Computed values

DFT (r2SCAN) predicts that Ni substituting for Ir in TiIrCoAl (P4mm) (1 in 8) has a density of electronic states g(E) within roughly 0.4 eV on either side of the Fermi level of 0.660 states/eV per atom. DFT (PBEsol) gives a neutral Pt-on-Al antisite in SrPtAl2 (R-3m) (32-atom cell) a density of electronic states g(E) within roughly 0.4 eV on either side of the Fermi level of 0.537 states/eV per atom.